First-principles data

Within DFT (r2SCAN), VRbB2O6 (Pmn21) is found to have a density of 3.17 g/cm³, an energy above competing phases of 28 meV/atom and a cohesive energy of 5.99 eV/atom.
Within DFT (r2SCAN), ThGeMoO7 (R3m) is found to have a density of 3.54 g/cm³ and a cohesive energy of 6.08 eV/atom.
Within DFT (r2SCAN), Na2Pd4TlIn (P4/mmm) is found to have a density of 9.43 g/cm³, an energy above competing phases of 47 meV/atom, a cohesive energy of 3.20 eV/atom and a states at Fermi level of 0.25 per eV per atom.
Within r2SCAN+rVV10, MoWO6 (P1) is found to have a density of 5.80 g/cm³, an energy above competing phases of 15 meV/atom and a cohesive energy of 6.13 eV/atom.